Simulation summary

| Crystal | System | Functional | Remark | Result |
|---|---|---|---|---|
| perovskite-structured SrTiO3 | (110) film at -2% biaxial strain, space group Imm2 | GGA-PBEsol | not checked against measurements | lowest zone-centre optical mode frequency (20-atom cell, LO–TO splitting neglected) 52 cm-1; highest long-wavelength optical phonon frequency (20-atom cell, no longitudinal-transverse splitting) 843 cm-1 |
| anatase TiO2 co-doped with 1 Ga and 1 P on Ti sites per 8 formula units | lowest in energy of the arrangements tried, cell shape and volume relaxed, space group P1 | GGA-PBEsol | not checked against measurements | lowest zone-centre optical mode frequency (24-atom cell, LO–TO splitting neglected) 46 cm-1; highest long-wavelength optical phonon frequency (24-atom cell, no longitudinal-transverse splitting) 1056 cm-1 |